{"compound": "amorphous Si3N4 surface with 4.3 NH2 nm⁻² and 4.3 NH nm⁻²", "system": "Mo(CO)6 adsorbed on a full inhibitor layer of 2,2,6,6-tetramethyl-3,5-heptanedione (enol) (bound by Hthd + NH2* → C11H19O2* + NH3; 1.7 per nm²), less one molecule per cell,, 1.16 nm² surface unit cell, gas-phase pressure of 10 Pa", "method": "transition-state theory on r2SCAN+rVV10", "remark": "not checked against measurements; one patch of a glass that a learned potential made; the reference layer relaxed to a lower form; the slab has a lower form; with estimated vibrations", "log10 of the fractional coverage of physisorbed or chemisorbed intact molecules in equilibrium with the gas at 250 °C, not counting reactions": -7.0}
{"compound": "wurtzite-structure AlN containing 8.33 at.% beryllium and 8.33 at.% hafnium relative to total cations", "system": "zero pressure, one Al40Be4Hf4N48 SQS", "method": "r2SCAN+rVV10", "remark": "not checked against measurements", "unit-cell dimension a [angstrom]": 3.133, "c-axis lattice constant [angstrom]": 4.946}
{"compound": "vapor-phase elimination of atomic Cl from CuHCl to give CuH", "method": "CCSD(T)//ωB97X-D3(BJ)", "remark": "not checked against measurements", "BDE(0 K) [eV]": 2.39}
{"compound": "an O vacancy holding two H in amorphous Ga-Zn oxide (Ga:Zn = 1:1)", "method": "DD-PBE0", "remark": "a learned potential made the glass; not checked against measurements", "spread (1σ) over sites in the reaction energy per H of H2 gas filling the vacancy, with charge 0 empty and 0 filled and the Fermi energy at the CBM [eV]": 0.28, "spread (1σ) over sites in the reaction energy per H of H2 gas filling the vacancy, with charge +2 empty and 0 filled and the Fermi energy at the CBM [eV]": 0.32}